DFT results

| crystal | system | functional | remark | result |
|---|---|---|---|---|
| initially bare Pt(111), after adsorbing 3.7 O per nm² | 0.80 nm² cell | r²SCAN+rVV10 | r2SCAN+rVV10's magnetism here may be an artefact | mean Bader charge on adsorbed O coordinated to 3 Pt at the fcc site -0.73 e; ⟨d(O–Pt)⟩ for added O with 3-fold Pt coordination in an fcc hollow 2.019 Å |
| rearranged model of F-containing a-Al$_{2}$O$_{3}$ with O replaced at an areal density of 2.7 nm⁻² by 2 F per O | 1.11 nm² cell | r²SCAN+rVV10 | one patch of a glass that a learned potential made | ⟨q$_{Bader}$⟩, added F, CN_Al = 2 -0.90 e; average F–Al bond length of added F bonded to 2 Al 1.827 Å |
| rearranged bare monoclinic HfO$_{2}$(001) after adsorption of 11.4 HCl/nm² | 1.05 nm² cell | r²SCAN+rVV10 | a rebuilt layer, which a real surface needn't reach | ⟨q$_{Bader}$⟩, added H, CN_O = 1 0.63 e; average H–O bond length of added H bonded to 1 O 0.975 Å |
| tungsten (110) surface, bare before adsorption, with 7.1 × 10¹⁴ Cl atoms/cm² adsorbed | 0.85 nm² cell | r²SCAN+rVV10 | - | ⟨q$_{Bader}$⟩, added Cl, CN_W = 3 -0.61 e; average Cl–W bond length of added Cl bonded to 3 W 2.586 Å |
| aluminum (111) surface, bare before adsorption, with 7.3 × 10¹⁴ Cl atoms/cm² adsorbed | 0.83 nm² cell | r²SCAN+rVV10 | a rebuilt layer, which a real surface needn't reach | ⟨q$_{Bader}$⟩, added Cl, CN_Al = 2 -0.90 e; average Cl–Al bond length of added Cl bonded to 2 Al 2.355 Å |
| F adsorbed on clean NiAl(110), coverage 17.3 nm⁻² | 0.92 nm² cell | r²SCAN+rVV10 | a rebuilt layer, which a real surface needn't reach | ⟨q$_{Bader}$⟩, added F, CN_Al = 2 -0.92 e; average F–Al bond length of added F bonded to 2 Al 1.833 Å |
| nickel (111) surface, bare before adsorption, with 6.4 × 10¹⁴ H atoms/cm² adsorbed | 0.62 nm² cell | r²SCAN+rVV10 | - | mean Bader charge on adsorbed H coordinated to 3 Ni at the fcc site -0.29 e; ⟨d(H–Ni)⟩ for added H with 3-fold Ni coordination in an fcc hollow 1.695 Å |
| clean (10$\bar{1}$0) surface of AlN following HBr adsorption to a coverage of 6.5 molecules/nm² | 0.93 nm² cell | r²SCAN+rVV10 | - | ⟨q$_{Bader}$⟩, added Br, CN_Al = 1 -0.79 e; average Br–Al bond length of added Br bonded to 1 Al 2.292 Å |